FeSi-type PdAl, Ge-on-Al substitution, 1-in-16 replacement
functional: DFT (PBEsol)
remark: doubtful
ΔE_sub: 0.71 eV

La₂Au₄AgGa₃ [C222], Co-on-Au substitution (site 2 of 3), 1-in-12 replacement
functional: r2SCAN+rVV10
D(E) averaged from about 0.4 eV below to about 0.4 eV above EF: 0.532 states/eV per atom
degree of spin polarisation around EF: 1.46 %
net spin magnetic moment per cell: 1.273 Bohr magnetons
largest local magnetic moment (spin contribution): 1.608 Bohr magnetons

AgCu₄AuSn₂ [Amm2], neutral antisite Cu on the Au sublattice, 32-atom supercell, elemental reference states
functional: MACE-MPA-0 (machine-learned potential)
defect formation enthalpy ΔHf: 0.21 eV

alpha-OsP4 [P21/c], (010) surface, 4.7 Å film
functional: DFT (PBEsol)
calculated energy gap: 0.27 eV
experiment: bulk OsP4 (r, CdP4 type, P21/c): band gap = 0.4 eV (powder, 300 to 500 K, thermal gap, twice the resistivity activation energy, resistivity vs temperature)

LiCaAs, (001) film, about 8 Å thick
functional: HSE06 hybrid DFT
calculated energy gap: 1.21 eV

TiCo [Pnma], (010) facet, 8.1 Å thick
functional: HSE06 hybrid DFT
remark: doubtful: it includes the strain energy of another functional's geometry
surface energy: 2.52 J/m^2

BaMo₃Se₃ [P6₃/m], (0001) facet, 11.2 Å thick
functional: PET-OMAD-S (machine-learned potential)
surface energy: 0.92 J/m^2

V2AlC [R3m], (11-20) surface, 4.3 Å film
functional: DFT (PBEsol)
surface energy: 2.99 J/m^2

SrPdAgSi₂ [I-4m2], (100) facet, 6.5 Å thick
functional: vdW-DF3-opt2
electron work function: 4.09 eV

Ba₂TiRuO₆ [P4/mmm], neutral O self-interstitial, periodic cell with 30 atoms
functional: r2SCAN meta-GGA
largest displacement of a host atom: 0.901 Å

CaY₃ [P-6m2], Sr-on-Y substitution (next to 12 Y), 1-in-27 replacement
functional: DFT (PBEsol)
D(E) averaged from about 0.4 eV below to about 0.4 eV above EF: 1.661 states/eV per atom

Co2NiAl4 [R3m], (11-20) surface, 4.1 Å film
functional: r2SCAN meta-GGA
surface energy: 1.74 J/m^2

SrPdP [I4₁md]
functional: PBEsol+DMFT
maximum PM-phase persistent d-shell moment: 0.027 Bohr magnetons
maximum short-time (τ = 0) d-shell moment: 0.665 Bohr magnetons

La₄GeAs₂ [I-42d], P-on-As substitution, 1-in-8 replacement
functional: r2SCAN meta-GGA
ΔE_sub: 0.05 eV

Ti₃Co₂Cu₃ [P-62m], Pd-on-Cu substitution, 1-in-9 replacement
functional: DFT (PBEsol)
ΔE_sub: -0.93 eV

triiron boride [Pnma], (010) facet, 9.8 Å thick
functional: MACE-MPA-0 (machine-learned potential)
surface energy: 3.09 J/m^2

HfAu₅Zn₄ [P4/mmm], (110) facet, 6.6 Å thick
functional: r2SCAN meta-GGA
surface energy: 1.06 J/m^2

ZrTiSiGe [Pm]
functional: r2SCAN meta-GGA
length of lattice vector a: 5.238 Å
lattice parameter b: 3.708 Å
unit cell dimension c: 7.415 Å
crystallographic density Dx: 5.910 g/cm³
average nearest-neighbor distance: 2.573 Å
conventional-cell β: 110.6 °

Ga3AlN2As2 [Cm], neutral Al interstitial, 32-atom cell, from the pure elements
functional: mBEEF
remark: doubtful: it includes the strain energy of another functional's geometry
defect formation enthalpy ΔHf: 0.77 eV

ErPd₂Si₂ [I4/mmm]
functional: PBEsol+SOC
D(E) averaged from about 0.2 eV below to about 0.2 eV above EF: 1.626 states/eV per atom
largest local magnetic moment (spin contribution): 2.394 Bohr magnetons
magnitude of the largest atomic orbital magnetic moment: 3.205 Bohr magnetons
experiment: ordered moment = 8.8 μB (for Er)

K₂HfPoO₆ [Fm-3m]
functional: HSE06 hybrid DFT
calculated maximum gap around the Fermi energy: 2.404 eV
calculated energy of the lowest unoccupied state relative to the highest occupied state: 2.371 eV

ZrAg₂In [P4mm], neutral antisite In on the Zr sublattice, 32-atom supercell, elemental reference states
functional: DFT (PBEsol)
defect formation enthalpy ΔHf: 0.10 eV

Ag₆InGa₈ [R-3], neutral antisite Ga on the Ag sublattice, periodic cell with 30 atoms
functional: DFT (PBEsol)
D(E) averaged from about 0.4 eV below to about 0.4 eV above EF: 0.293 states/eV per atom

PtNi₂Ga [I-4m2]
functional: HISS
calculated energy gap: 0.00 eV